Q: What does DFT (LDA) give for a perovskite SrTiO₃/BaZrO₃ (110) superlattice (3 and 1 cation planes in turn, stress-free, space group Pmc21, pseudocubic axes a ≤ b, single domain at 0 K and fixed strain) (remark: the same calculation in r2SCAN+rVV10 missed its lab check; the cell is polar, so this may be a frozen ferroelectric's response; its symmetry isn't settled; omits the quantum motion that keeps real SrTiO3 non-polar)?
A: The lowest principal static permittivity is 40.2, the middle principal static permittivity is 84.4 and the highest principal static permittivity is 207.

Q: What does r²SCAN+rVV10 with PBEsol's Born charges and ε∞ give for Sc-doped rutile TiO₂ with 2 Sc replacing Ti and 1 O vacancy per 8 formula units (lowest arrangement found, (001) film at 0% biaxial strain, space group Imm2, the ideal rutile cell's axes a ≤ b, single domain at 0 K and fixed strain) (remark: this method missed its lab check; undoped rutile TiO2 comes out much too soft)?
A: The lowest principal static permittivity is 19.1, the middle principal static permittivity is 39.3 and the highest principal static permittivity is 55.7.

Task: estimate the DFT-PBEsol result for perovskite SrTiO₃:Hf (3 Hf_Ti per 8 f.u.) (one quasi-random cell, stress-free, space group P1, pseudocubic axes a ≤ b ≤ c, single domain at 0 K and fixed strain) (remark: the same calculation in r2SCAN+rVV10 missed its lab check; the cell is polar, so this may be a frozen ferroelectric's response; omits the quantum motion that keeps real SrTiO3 non-polar).
Answer: lowest principal static permittivity 54.3, middle principal static permittivity 70.2 and highest principal static permittivity 73.4

Q: What does r²SCAN+rVV10 with PBEsol's Born charges and ε∞ give for Ga-doped rutile TiO₂ with 2 Ga replacing Ti and 1 O vacancy per 8 formula units (lowest arrangement found, (110) film clamped to the lattice of IrO2, space group P1, the ideal rutile cell's axes a ≤ b, single domain at 0 K and fixed strain) (remark: this method missed its lab check; for one orientation of the dopants; the cell is polar, so this may be a frozen ferroelectric's response; undoped rutile TiO2 comes out much too soft)?
A: The lowest principal static permittivity is 45.5, the middle principal static permittivity is 77.3 and the highest principal static permittivity is 117.

Q: What does r²SCAN+rVV10 with PBEsol's Born charges and ε∞ give for anatase TiO₂:Sn (3 Sn_Ti per 8 f.u.) (one quasi-random cell, stress-free, space group P2, the ideal anatase cell's axes a ≤ b, single domain at 0 K and fixed strain) (remark: this method missed its lab check)?
A: The lowest principal static permittivity is 17.8, the middle principal static permittivity is 38.5 and the highest principal static permittivity is 48.0.

Task: estimate the r²SCAN+rVV10 with PBEsol's Born charges and ε∞ result for perovskite SrTiO3 with 1 Hf for Ti in 8 formula units (stress-free, space group R3, pseudocubic axes a ≤ b ≤ c, single domain at 0 K and fixed strain) (remark: this method missed its lab check; the cell is polar, so this may be a frozen ferroelectric's response; omits the quantum motion that keeps real SrTiO3 non-polar).
Answer: lowest principal static permittivity 84.7, middle principal static permittivity 125 and highest principal static permittivity 125

Task: estimate the DFT (LDA) result for SrTiO₃ perovskite with 1 W on Ti sites and 1 strontium vacancy per 8 f.u. (lowest arrangement found, stress-free, space group R3, pseudocubic axes a ≤ b ≤ c, single domain at 0 K and fixed strain) (remark: the same calculation in r2SCAN+rVV10 missed its lab check; the cell is polar, so this may be a frozen ferroelectric's response; omits the quantum motion that keeps real SrTiO3 non-polar).
Answer: lowest principal static permittivity 96.0, middle principal static permittivity 123 and highest principal static permittivity 123

Q: What does r²SCAN+rVV10 with PBEsol's Born charges and ε∞ give for a (001)-oriented TiO₂/ZrO₂ superlattice in the rutile structure (2 and 1 cation planes in turn, stress-free, space group C2/c, the ideal rutile cell's axes a ≤ b, single domain at 0 K and fixed strain) (remark: this method missed its lab check; the rutile cell can't hold a distortion that may lower it; its symmetry isn't settled; undoped rutile TiO2 comes out much too soft)?
A: The lowest principal static permittivity is 105, the lower bound on the middle principal static permittivity is 120 and the highest principal static permittivity is 192.

Task: estimate the DFT-PBEsol result for Al-doped rutile TiO₂ with 2 Al replacing Ti and 1 O vacancy per 16 formula units (lowest arrangement found, (101) film clamped to the lattice of MoO2, space group P1, the ideal rutile cell's axes, single domain at 0 K and fixed strain) (remark: the same calculation in r2SCAN+rVV10 missed its lab check; the rutile cell can't hold a distortion that may lower it; for one orientation of the dopants; the cell is polar, so this may be a frozen ferroelectric's response; undoped rutile TiO2 comes out much too soft).
Answer: lowest principal static permittivity 28.5, middle principal static permittivity 117 and highest principal static permittivity 277

Task: estimate the DFT (LDA) result for the 4-formula-unit perovskite SrTiO₃ cell containing 1 In and 1 Nb in place of Ti atoms (lowest arrangement found, stress-free, space group P1, pseudocubic axes a ≤ b ≤ c, single domain at 0 K and fixed strain) (remark: the same calculation in r2SCAN+rVV10 missed its lab check; a very soft mode makes the permittivity uncertain along one axis; functionals disagree on how polar it is; the cell is polar, so this may be a frozen ferroelectric's response; omits the quantum motion that keeps real SrTiO3 non-polar).
Answer: lowest principal static permittivity 103, middle principal static permittivity 125 and highest principal static permittivity 215

Task: estimate the DFT-PBEsol result for rutile TiO2 with 2 Al for Ti and 1 O vacancy in 8 formula units (lowest arrangement found, (101) film at +2% biaxial strain, space group P1, the ideal rutile cell's axes, single domain at 0 K and fixed strain) (remark: the same calculation in r2SCAN+rVV10 missed its lab check; the cell is polar, so this may be a frozen ferroelectric's response; undoped rutile TiO2 comes out much too soft).
Answer: lowest principal static permittivity 23.2, middle principal static permittivity 32.9 and highest principal static permittivity 94.9

Q: What does DFT-PBEsol give for anatase TiO2 with 1 La for Ti and 1 interstitial Li in 8 formula units (lowest arrangement found, stress-free, space group P1, the ideal anatase cell's axes a ≤ b, single domain at 0 K and fixed strain) (remark: the same calculation in r2SCAN+rVV10 missed its lab check; the cell is polar, so this may be a frozen ferroelectric's response)?
A: The lowest principal static permittivity is 22.9, the middle principal static permittivity is 33.5 and the highest principal static permittivity is 55.8.

Task: estimate the DFT-PBEsol result for rutile-structured TiO₂ with 1 aluminum substituted for titanium and 1 interstitially incorporated hydrogen per 8 formula units (lowest arrangement found, stress-free, space group P1, the ideal rutile cell's axes a ≤ b, single domain at 0 K and fixed strain) (remark: the same calculation in r2SCAN+rVV10 missed its lab check; undoped rutile TiO2 comes out much too soft).
Answer: lowest principal static permittivity 80.1, middle principal static permittivity 95.1 and highest principal static permittivity 185

Task: estimate the DFT (LDA) result for the layered Ruddlesden-Popper perovskite Ba₄Zr₃O₁₀ (stress-free, space group Cmce, the ideal Ruddlesden-Popper cell's axes a ≤ b, single domain at 0 K and fixed strain) (remark: its symmetry isn't settled; one mode may be slightly unstable).
Answer: lowest principal static permittivity 28.3, middle principal static permittivity 42.6 and highest principal static permittivity 55.1

Task: estimate the DFT-PBEsol result for Dy-doped rutile TiO₂ with 2 Dy replacing Ti and 1 O vacancy per 12 formula units (lowest arrangement found, stress-free, space group P1, the ideal rutile cell's axes a ≤ b, single domain at 0 K and fixed strain) (remark: the same calculation in r2SCAN+rVV10 missed its lab check; the rutile cell is partly reconstructed; the rutile cell can't hold a distortion that may lower it; functionals disagree over twofold along one direction; the cell is polar, so this may be a frozen ferroelectric's response; undoped rutile TiO2 comes out much too soft).
Answer: lowest principal static permittivity 21.3, middle principal static permittivity 52.3 and highest principal static permittivity 61.9

Q: What does r²SCAN+rVV10 with PBEsol's Born charges and ε∞ give for a (001)-oriented TiO₂/HfO₂ superlattice in the rutile structure (7 and 1 cation planes in turn, stress-free, space group Pmna, the ideal rutile cell's axes a ≤ b, single domain at 0 K and fixed strain) (remark: this method missed its lab check; undoped rutile TiO2 comes out much too soft)?
A: The lowest principal static permittivity is 147, the middle principal static permittivity is 157 and the highest principal static permittivity is 259.

Task: estimate the r²SCAN+rVV10 with PBEsol's Born charges and ε∞ result for a SrTiO₃-based perovskite alloy with 1 In on the Ti sublattice and 1 F on the O sublattice per 8 formula units (lowest arrangement found, stress-free, space group P1, pseudocubic axes a ≤ b ≤ c, single domain at 0 K and fixed strain) (remark: this method missed its lab check; the cell is polar, so this may be a frozen ferroelectric's response; omits the quantum motion that keeps real SrTiO3 non-polar).
Answer: lowest principal static permittivity 67.8, middle principal static permittivity 118 and highest principal static permittivity 159

Task: estimate the DFT-PBEsol result for a perovskite SrTiO₃/BaTiO₃ (111) superlattice (2 and 2 cation planes in turn, stress-free, space group Cm, pseudocubic axes a ≤ b ≤ c, single domain at 0 K and fixed strain) (remark: the same calculation in r2SCAN+rVV10 missed its lab check; the cell is polar, so this may be a frozen ferroelectric's response; omits the quantum motion that keeps real SrTiO3 non-polar).
Answer: lowest principal static permittivity 62.7, middle principal static permittivity 122 and highest principal static permittivity 153

Q: What does r²SCAN+rVV10 with PBEsol's Born charges and ε∞ give for rutile-structured TiO₂ with 1 aluminum substituted for titanium and 1 interstitially incorporated hydrogen per 8 formula units (lowest arrangement found, (110) film clamped to the lattice of SnO2, space group P1, the ideal rutile cell's axes a ≤ b, single domain at 0 K and fixed strain) (remark: this method missed its lab check; the cell is polar, so this may be a frozen ferroelectric's response; undoped rutile TiO2 comes out much too soft)?
A: The lowest principal static permittivity is 46.3, the middle principal static permittivity is 51.5 and the highest principal static permittivity is 67.0.

Task: estimate the DFT-PBEsol result for rutile-structured TiO₂ with 1 beryllium substituted for titanium and 2 interstitially incorporated hydrogen per 8 formula units (lowest arrangement found, stress-free, space group P1, the ideal rutile cell's axes a ≤ b, single domain at 0 K and fixed strain) (remark: the same calculation in r2SCAN+rVV10 missed its lab check; the rutile cell is partly reconstructed; the cell is polar, so this may be a frozen ferroelectric's response; undoped rutile TiO2 comes out much too soft).
Answer: lowest principal static permittivity 47.5, middle principal static permittivity 52.7 and highest principal static permittivity 77.3

Task: estimate the DFT (LDA) result for rutile-structured TiO₂ with 1 neodymium substituted for titanium and 1 interstitially incorporated hydrogen per 8 formula units (lowest arrangement found, stress-free, space group P1, the ideal rutile cell's axes a ≤ b, single domain at 0 K and fixed strain) (remark: the same calculation in r2SCAN+rVV10 missed its lab check; the rutile cell is partly reconstructed; the cell is polar, so this may be a frozen ferroelectric's response; undoped rutile TiO2 comes out much too soft).
Answer: lowest principal static permittivity 26.0, middle principal static permittivity 55.3 and highest principal static permittivity 66.8

Q: What does r²SCAN+rVV10 with PBEsol's Born charges and ε∞ give for rock-salt MgO with 4 Be for Mg in 16 formula units (one quasi-random cell, (001) film at -2% biaxial strain, space group P1, pseudocubic axes a ≤ b, single domain at 0 K and fixed strain) (remark: this method missed its lab check; r2SCAN+rVV10 misses the rise in permittivity seen in real (Be,Mg)O films)?
A: The lowest principal static permittivity is 7.81, the middle principal static permittivity is 9.09 and the highest principal static permittivity is 12.5.

Q: What does r²SCAN+rVV10 with PBEsol's Born charges and ε∞ give for Ruddlesden-Popper Sr3Ti2O7 with 2 La for Sr and 2 Al for Ti in 2 formula units (lowest arrangement found, stress-free, space group Cmcm, the ideal Ruddlesden-Popper cell's axes a ≤ b, single domain at 0 K and fixed strain) (remark: this method missed its lab check)?
A: The lowest principal static permittivity is 18.6, the middle principal static permittivity is 30.6 and the highest principal static permittivity is 31.1.

Q: What does DFT-PBEsol give for rutile-phase TiO₂ containing 1 Y and 1 V in place of Ti atoms per 8 formula units (lowest arrangement found, stress-free, space group Cm, the ideal rutile cell's axes a ≤ b, single domain at 0 K and fixed strain) (remark: the same calculation in r2SCAN+rVV10 missed its lab check; functionals give different forms of the rutile cell; the cell is polar, so this may be a frozen ferroelectric's response; undoped rutile TiO2 comes out much too soft)?
A: The lowest principal static permittivity is 21.6, the middle principal static permittivity is 81.3 and the highest principal static permittivity is 88.9.

Q: What does DFT-PBEsol give for anatase TiO₂ co-doped with 1 Y and 1 Ta on Ti sites per 8 formula units (lowest arrangement found, stress-free, space group P1, the ideal anatase cell's axes a ≤ b, single domain at 0 K and fixed strain) (remark: the same calculation in r2SCAN+rVV10 missed its lab check; the cell is polar, so this may be a frozen ferroelectric's response)?
A: The lowest principal static permittivity is 22.5, the middle principal static permittivity is 58.1 and the highest principal static permittivity is 60.3.

Task: estimate the DFT (LDA) result for Ruddlesden-Popper Sr5Ti4O13 ((001) film at -0.5% biaxial strain, space group Ccce, the ideal Ruddlesden-Popper cell's axes a ≤ b, single domain at 0 K and fixed strain) (remark: the same calculation in r2SCAN+rVV10 missed its lab check).
Answer: lowest principal static permittivity 47.5, middle principal static permittivity 158 and highest principal static permittivity 168

Q: What does DFT (LDA) give for perovskite SrTiO3 ((001) film at 0% biaxial strain, space group P1, pseudocubic axes a ≤ b, single domain at 0 K and fixed strain) (remark: the same calculation in r2SCAN+rVV10 missed its lab check; a very soft mode makes the permittivity uncertain normal to the film; functionals disagree on how polar it is; the cell is polar, so this may be a frozen ferroelectric's response; its symmetry isn't settled; omits the quantum motion that keeps real SrTiO3 non-polar)?
A: The lowest principal static permittivity is 417, the middle principal static permittivity is 1430 and the highest principal static permittivity is 3680.

Q: What does r²SCAN+rVV10 with PBEsol's Born charges and ε∞ give for perovskite BaTiO3 with 1 Hf for Ti in 8 formula units (stress-free, space group R3m, pseudocubic axes a ≤ b ≤ c, single domain at 0 K and fixed strain) (remark: this method missed its lab check; the cell is polar, so this may be a frozen ferroelectric's response)?
A: The lowest principal static permittivity is 29.0, the middle principal static permittivity is 46.5 and the highest principal static permittivity is 46.5.

Q: What does r²SCAN+rVV10 with PBEsol's Born charges and ε∞ give for a SrTiO₃-based perovskite alloy with 1 La on the Sr sublattice and 1 Al on the Ti sublattice per 4 formula units (lowest arrangement found, (001) film at +3% biaxial strain, space group P1, pseudocubic axes a ≤ b, single domain at 0 K and fixed strain) (remark: this method missed its lab check; for one orientation of the dopants; the cell is polar, so this may be a frozen ferroelectric's response; omits the quantum motion that keeps real SrTiO3 non-polar)?
A: The lowest principal static permittivity is 43.5, the middle principal static permittivity is 84.7 and the highest principal static permittivity is 89.4.

Task: estimate the DFT (LDA) result for BaTiO₃ perovskite with 1 Ca on Ti sites and 1 oxygen vacancy per 8 f.u. (lowest arrangement found, stress-free, space group Pm, pseudocubic axes a ≤ b ≤ c, single domain at 0 K and fixed strain) (remark: the same calculation in r2SCAN+rVV10 missed its lab check; a lower form of the perovskite cell exists; a very soft mode makes the permittivity uncertain along one axis; functionals give different space groups; the cell is polar, so this may be a frozen ferroelectric's response).
Answer: lowest principal static permittivity 26.2, middle principal static permittivity 28.0 and highest principal static permittivity 310

Q: What does DFT-PBEsol give for the layered Ruddlesden-Popper perovskite Ba₂TiO₄ (stress-free, space group Cmcm, the ideal Ruddlesden-Popper cell's axes a ≤ b, single domain at 0 K and fixed strain) (remark: the same calculation in r2SCAN+rVV10 missed its lab check; functionals disagree over twofold along one direction; functionals give different space groups)?
A: The lowest principal static permittivity is 21.0, the middle principal static permittivity is 105 and the highest principal static permittivity is 171.

Q: What does r²SCAN+rVV10 with PBEsol's Born charges and ε∞ give for anatase TiO2 with 1 S for O in 8 formula units (stress-free, space group P1, the ideal anatase cell's axes a ≤ b, single domain at 0 K and fixed strain) (remark: this method missed its lab check; functionals give different space groups; the cell is polar, so this may be a frozen ferroelectric's response)?
A: The lowest principal static permittivity is 30.7, the middle principal static permittivity is 43.5 and the highest principal static permittivity is 84.5.